crystal  space group  system  method  remark  activation energy of diffusion with equilibrium vacancies, Pt-rich [eV]  activation energy of diffusion with equilibrium vacancies, Al-rich [eV]
PtAl2  Fm-3m  Zr migration by the vacancy mechanism, on Al's site, paired with a vacancy of Al, rich limits set by the pure elements or spontaneous vacancies, ignoring other compounds  PBEsol on r²SCAN geometries  the same calculation in r2SCAN missed its lab check; diffusion in real samples may be far faster  1.96  3.26